Crystal	Functional	Result
crystal of GaSe with zinc doping of 10^18.7 per cm³, thermally annealed at 600 °C following 900 °C growth at anion share 1 under hydrogen at 10^0 bar	HSE06 defect energies in mass action	log10 of the free hole concentration p in cm⁻³ 16.79; compensating charge density (log10 of the value in cm⁻³) 16.23; dopant supersaturation 0.343 eV
WS2 grown at 1100 °C (anion share 0.65) with Nb at a doping level of 10^20.7 cm⁻³	VASP (PBEsol with hybrid band edges)	log10 of the free hole concentration p in cm⁻³ 20.70; log10 of the solid solubility limit in atoms/cm³ 20.42
500 °C-grown GaSb + 33% AlSb alloy (anion share 0.55, Zn dopant at 10^19.9 atoms/cm³)	VASP (PBEsol)	log10 of the free hole concentration p in cm⁻³ 19.90; compensating charge density (log10 of the value in cm⁻³) 13.5; log10 of the solid solubility limit in atoms/cm³ 20.47; dopant supersaturation -0.275 eV
GaP grown at 900 °C (anion share 0.6) with Be at a doping level of 10^17.2 cm⁻³	VASP (PBEsol with hybrid band edges)	log10 of the free hole concentration p in cm⁻³ 17.17; E_A − E_V 0.0392 eV; compensating charge density (log10 of the value in cm⁻³) 14.41; dopant supersaturation -0.910 eV
4H polytype of SiC containing 10^20.1 Al dopant atoms/cm³ after growth at 2200 °C with anion share 1	our DFT code (r²SCAN)	log10 of the free hole concentration p in cm⁻³ 19.57; compensating charge density (log10 of the value in cm⁻³) 15.42; dopant supersaturation -0.588 eV
InSe grown at 600 °C (anion share 1) with Zn at a doping level of 10^15.3 cm⁻³	our DFT code (r²SCAN)	log10 of the free hole concentration p in cm⁻³ 15.25; E_A − E_V 0.0880 eV; compensating charge density (log10 of the value in cm⁻³) 14.33; dopant supersaturation -0.330 eV
4H-SiC co-doped with Al (10^20.4 cm⁻³) and Ge (10^20.5 cm⁻³) and grown at 1750 °C with an anion share of 0.8	VASP (PBEsol with hybrid band edges)	log10 of the free hole concentration p in cm⁻³ 17.67; log10 of the solid solubility limit in atoms/cm³ 19.69; dopant supersaturation 0.448 eV
Ge, doped with 10^20.11 cm⁻³ Ga, grown at 900 °C	our DFT code (r²SCAN)	log10 of the free hole concentration p in cm⁻³ 20.11; log10 of the solid solubility limit in atoms/cm³ 20.94; dopant supersaturation -0.662 eV